Calculated properties

Task: estimate the a collision-limit estimate on ωB97M(2)//PBE0-D3(BJ) result for the gas-phase reaction WCl → W + Cl (remark: not checked against measurements; a ground state's spin is unsure).
Answer: log10 of an upper bound on the high-pressure rate constant in s⁻¹ at 200 °C -31.4, log10 of an upper bound on the high-pressure rate constant in s⁻¹ at 300 °C -23.4 and log10 of an upper bound on the high-pressure rate constant in s⁻¹ at 400 °C -17.8

Task: estimate the a collision-limit estimate on ωB97M(2)//PBE0-D3(BJ) result for the gas-phase reaction SiCl3(NMe2) → SiCl3 + NMe2 (remark: not checked against measurements).
Answer: log10 of an upper bound on the high-pressure rate constant in s⁻¹ at 200 °C -26.3, log10 of an upper bound on the high-pressure rate constant in s⁻¹ at 300 °C -18.3 and log10 of an upper bound on the high-pressure rate constant in s⁻¹ at 400 °C -12.7